Calculated properties

Formula & Symmetry & System & Functional & Remark & net magnetic moment μ [μ_B/atom] & experiment \\
\hline
rosiaite-type NiSb₂O₆ & - & - & HSE03 & - & 0.22 & - \\
monoclinic VHfO₄ & Pc & -3% (001) biaxial strain & r2SCAN & - & 0.17 & - \\
BiFeSe3 & R3m & - & PBEsol & - & 0.55 & - \\
rhombohedral NiCr₃Co₂O₈ & R3̄m & - & PBE+U & - & 0.29 & - \\
rhombohedral FeBi₂ScO₆ & R3 & uniaxial strain ε = +1.2% along [0001] & PBEsol & - & 0.50 & - \\
MgMnSe2 & P-4m2 & - & PBE & - & 0.00 & - \\
trirutile CoSb₂O₆ & - & - & PBEsol & - & 0.34 & - \\
KCuCl3 & Pm-3m & on the lattice of KCdCl3 & optB88-vdW & - & 0.00 & - \\
tetragonal Rh₂VO₆ & P4₂/mnm & - & r2SCAN & - & 0.00 & - \\
orthorhombic MnRuO₄ & Cmmm & - & RPBE & doubtful & 0.28 & - \\
trigonal PtPdFe₂ & P3m1 & in the Fe₂PdNi lattice & PBEsol & - & 1.49 & - \\
monoclinic Mn₄LuB₃O₁₀ & Cm & - & r2SCAN & - & 0.00 & - \\
trigonal Ta₂Ni₂Mg₂O₉ & P3̄c1 & - & r2SCAN & - & 0.00 & - \\
monoclinic VTiO₄ & P2₁/c & +1.5% (001) biaxial strain & WC & - & 0.17 & - \\
hexagonal ReWTe₄ & P6̄m2 & - & PBEsol & - & 0.00 & - \\
rutile MoO₂ & - & - & optB86b-vdW & - & 0.61 & - \\
Mg3CuCl8 & - & sheet, -0.8% biaxial strain in its plane & PBEsol & - & 0.08 & - \\
trigonal Co₂Ir & P3̄m1 & pressure: 5 GPa & PBEsol & not the ground state & 1.08 & - \\
KCrP2S7 & C2 & - & LDA & - & 0.27 & - \\
CuInCr4S8 & F-43m & - & HSE06 & - & 0.86 & - \\
orthorhombic PtCo₂O₄ & Imma & - & HSE03 & not the ground state & 0.86 & - \\
HfCoSi & F-43m & -2.25% biaxial strain in the (110) plane, other dimensions held & PBEsol & - & 0.24 & - \\
Ca3FeGe2O8 & C2/c & - & PBE+U & - & 0.29 & - \\
VW2S3Se3 & - & sheet & PBEsol & - & 0.06 & - \\
cubic Mn₄ZnFeO₈ & F4̄3m & - & r2SCAN & - & 0.86 & - \\
cubic CrTl₂AgF₆ & Fm3̄m & - & r2SCAN & - & 0.30 & - \\
cubic AlFeCo₂ & Fm3̄m & in the Co₂FeSi lattice & WC & - & 1.23 & unstrained AlFeCo2 (Heusler, Fm-3m): saturation moment per atom = 1.3 μB (polycrystal, 4.2 K, SQUID magnetometry) \\
MoPO5 & P4/n & - & vdW-DF-cx & - & 0.14 & - \\
double perovskite ReCoCa₂O₆ & - & - & PBE+U & - & 0.20 & - \\
cubic MnTe₂ & Pa3̄ & - & revPBE & - & 1.09 & - \\
monoclinic Nb₂ZrNiO₈ & P2 & - & r2SCAN & - & 0.17 & - \\
orthorhombic CoCuRu & Imm2 & in the RuIrCo lattice & r2SCAN & - & 1.15 & - \\